ordered AlTe₀.₅Se₀.₅ in No. 160 (gap: G0W0, wavelength: 589, thickness: 500) was studied in r²SCAN with spin-orbit coupling, by independent particles and with the shift to G0W0's gap, at 589 nm, where its refractive index at 589 nm including spin-orbit coupling (for photon energies below the direct gap) equals 2.71 and its birefringence at 589 nm (if below the direct band gap, with SOC) equals 0.138.